First-principles data

AlRh (Pm-3m), Pd dopant on an Al site | r²SCAN | Bader charge on Pd: -0.40 e | local magnetic moment on Pd: 0 μ_B | Ω_rel: 3.1 Å^3 | nearest Pd–Rh separation: 2.67 Å | nearest Pd–Al separation: 2.92 Å
IrO2 (P42/mnm), vacancy-mediated migration of Pd, substitutional on the Ir site, paired with V_Ir | r²SCAN (remark: a structure wasn't relaxed in its final electronic state) | Bader charge on Pd in the most stable configuration: 1.49 e | m_Pd, lowest-energy state: 0 μ_B | ΔV_rel (ground state): -3.4 Å^3 | shortest Pd-O distance in the lowest-energy state: 1.99 Å
N3Ta4 (I4/mmm), Pd interstitial defect, NaCl-derived structure with ordered structural vacancies | r²SCAN | Bader charge on Pd: -1.28 e | local magnetic moment on Pd: 0 μ_B | Ω_rel: 16.2 Å^3 | nearest Pd–Ta separation: 2.39 Å | nearest Pd–N separation: 3.07 Å
CTa2 (P-3m1), Pd hopping between interstitial positions | r²SCAN | Bader charge on Pd in the most stable configuration: -1.56 e | m_Pd, lowest-energy state: 0 μ_B | ΔV_rel (ground state): 19.8 Å^3 | shortest Pd-Ta distance in the lowest-energy state: 2.31 Å